DFT results

Crystal & Space group & Functional & Remark & Top optical phonon [cm⁻¹] \\
\hline
Zr3NbC2N2 & P-6m2 & PET-OMat-S (machine-learned potential) & without LO-TO splitting & 667 \\
MnFe3PtNi3 & Imm2 & DFT-PBEsol & without LO-TO splitting & 291 \\
Nb5Mo4 & P-3m1 & PET-MAD-S 1.6 (machine-learned potential) & without LO-TO splitting & 202 \\
Ag$_5$Au$_3$ & I$\bar{4}$m2, no. 119 & EAM (force field) & without LO-TO splitting & 169 \\
CaGePt$_2$Si & P4/nmm, no. 129 & DFT-PBEsol & without LO-TO splitting & 388 \\
Al$_7$Zn$_2$ & P$\bar{3}$1m, no. 162 & MACE-MPA-0 (machine-learned potential) & without LO-TO splitting & 246 \\
B$_2$MgS$_4$ & I4/m, no. 87 & MACE-MPA-0 (machine-learned potential) & without LO-TO splitting & 743 \\
Y4N2Te3 & C2/m & PET-MAD-S 1.6 (machine-learned potential) & without LO-TO splitting & 628 \\